DFT results

When Mg<sub>2</sub>Ni<sub>3</sub>Zn (R-3m) is calculated with r2SCAN meta-GGA, the electronic density of states at the Fermi level N(E<sub>F</sub>) is 0.73 per eV per atom.

We ran r2SCAN meta-GGA on Mg<sub>2</sub>ZrPt<sub>3</sub> (P-3m1) and found that its electronic density of states at the Fermi level N(E<sub>F</sub>) is 0.47 per eV per atom.

When Yb2FeC4 (Ibam) is calculated with r2SCAN meta-GGA, the electronic density of states at the Fermi level N(E<sub>F</sub>) is 0.74 per eV per atom.

We ran r2SCAN meta-GGA on Zr<sub>4</sub>NiGa<sub>3</sub> (Pmm2) and found that its electronic density of states at the Fermi level N(E<sub>F</sub>) is 0.76 per eV per atom.

We ran r2SCAN+rVV10 on Tl<sub>4</sub>TeSe<sub>4</sub> (C2/m) and found that its electronic density of states at the Fermi level N(E<sub>F</sub>) is 0.007 per eV per atom.

When Sc2Co3Ir (R-3m) is calculated with r2SCAN meta-GGA, the electronic density of states at the Fermi level N(E<sub>F</sub>) is 0.73 per eV per atom.

When Ag14GaSn (Amm2) is calculated with r2SCAN meta-GGA, the electronic density of states at the Fermi level N(E<sub>F</sub>) is 0.26 per eV per atom.

We ran r2SCAN meta-GGA on BaCaAg10 (Pmmm) and found that its electronic density of states at the Fermi level N(E<sub>F</sub>) is 0.36 per eV per atom.